We ran optB88-vdW//rev-vdW-DF2 on the reaction Ru(tmm)(CO)3* → Ru(tmm)(CO)2* + CO* on Ru(10-15) (tmm: trimethylenemethane) (remark: this method puts whole depositions too far uphill) and found that its reaction energy (each species adsorbed separately) is -0.92 eV.

When O on N's site in a stack of monoclinic ZrO2(010) between TiN(001) electrodes with 5.5 more O per nm² (outermost electrode layer at interface 1, site coordinated by 5 Ti, 9.2×10¹³ cm⁻²) is calculated with LAK (remark: one site in one model), the Bader charge of the O atom is -1.38 e.

When Ge-substituted Pca2₁ Hf0.5Zr0.5O2, 6.25% of cation sites (biaxially strained (+1%) (111) film, single Hf15Zr15Ge2O64 SQS, coherent polarization reversal through the tetragonal structure) is calculated with r2SCAN+rVV10 (remark: the tetragonal structure is distorted), the volume per cation site (at the transition state) is 33.83 Å³ and the calculated band gap (at the transition state) is 4.58 eV.

When the reaction [CH3O3S]* + Ru(EtCp)2 → EtCp* + [CH3O3S]Ru(EtCp) (Ru(EtCp)2 = bis(ethylcyclopentadienyl)ruthenium) at a full inhibitor layer of methanesulfonic acid (bound by MeSO3H + NH2* → CH3SO3* + NH3; 3.4 per nm²) on a-Si3N4 slab terminated by NH2 (4.3 nm⁻²) and NH (4.3 nm⁻²) (1.16 nm² supercell, gas pressure 10 Pa) is calculated with transition-state theory on optB88-vdW//r2SCAN+rVV10 (remark: not checked against measurements; from a constrained structure, not a true saddle; its edge-sharing tetrahedra may be unusually reactive; one patch of a glass that a learned potential made; the slab has a lower form; with estimated vibrations), the log10 of the rate constant of the reaction from the adsorbed state in s⁻¹ (250 °C) is -43.2.

We ran binary-encounter-Bethe (BEB) theory on Hartree-Fock orbitals with an ωB97M-V threshold on gaseous FeI3 (name: iron triiodide) (remark: not checked against measurements; Hartree-Fock's electronic state may differ from DFT's) and found that its total electron-impact ionization cross section at 70 eV is 17.3 Å², its total electron-impact ionization cross section at 100 eV is 15.9 Å², its total electron-impact ionization cross section at 200 eV is 11.9 Å², its total electron-impact ionization cross section at 500 eV is 6.70 Å² and its total electron-impact ionization cross section at 1000 eV is 4.01 Å².

We ran r2SCAN+rVV10 on MoOCl4 adsorbed on a full inhibitor layer of bis(dimethylamino)dimethylsilane (bound by SiMe2(NMe2)2 → SiC4H12N* + C2H6N*; 1.1 per nm²) on bare TiN(100) (1.78 nm² cell) (remark: not checked against measurements) and found that its molecular adsorption energy (negative if bound) is -5.83 eV.

When the reaction PhSH → S* + C6H5* + H* (in which further bonds part too; PhSH = benzenethiol) on bare Mo(110) slab (surface cell area 1.12 nm²) is calculated with r2SCAN+rVV10, the C-S distance at the transition state (a bond that the reaction breaks) is 2.11 Å and the lower bound on the transition state's imaginary frequency is 418 cm-1.

When a Ga atom (bonded to 4 O at 1.84 to 1.86 Å) in amorphous mixed oxide of indium, gallium and zinc in the atomic proportions 1:2:1 (undefected host, quenched structure no. 3) is calculated with LAK on r2SCAN geometries (remark: such values missed their lab check; a learned potential made the glass), the quadrupole coupling C_Q of ⁷¹Ga is 10.6 MHz.

We ran PBEsol on Mg2Ga (P-62c) (r2SCAN structure) and found that its ballistic conductance per area (across the (0001) plane) is 0.492 ×10¹⁵ S/m², its ballistic conductance per area (across the (10-10) plane) is 0.376 ×10¹⁵ S/m², its ballistic conductance per area (across the (11-20) plane) is 0.373 ×10¹⁵ S/m² and its ballistic conductance per area (across the (10-11) plane) is 0.465 ×10¹⁵ S/m².

We ran r2SCAN on Hf0.5Zr0.5O2 with the monoclinic P21/c structure, Ca acceptors on 6.25% of the cation sublattice, O-site vacancies (3.12%) providing charge compensation (epitaxially strained to the (111) plane of the polar phase at 0% biaxial strain, in its own lowest-energy orientation, single Hf15Zr15Ca2O62 SQS) (remark: not checked against measurements; the monoclinic phase is strongly distorted) and found that its shortest edge of the pseudocubic cell is 5.105 Å, its middle edge of the pseudocubic cell is 5.191 Å and its longest edge of the pseudocubic cell is 5.417 Å.

When the vacancy–magnesium complex (Va_O–Mg_Ga) in β-Ga2O3 (charge +1, on the O site with 4 Ga at 1.87 to 2.08 Å and the Ga site with 6 O at 1.94 to 2.08 Å, atom: O with 2 Ga at 1.81 Å and 1 Mg at 1.91 Å, 1.9 Å from the defect) is calculated with HSE06 ΔSCF on r2SCAN geometries (remark: such values missed their lab check), the core-level O 1s binding-energy shift (relative to the same site in the perfect crystal) is -0.27 eV and the core-level O 1s binding-energy shift (relative to the mean over O's sites in the perfect crystal) is -0.14 eV.

We ran RPBE on r2SCAN geometries on ZrB2 (P6/mmm) and found that its energy of formation is -1.00 eV/atom. In the lab, it shows a formation enthalpy of -324 kJ/mol (298 K).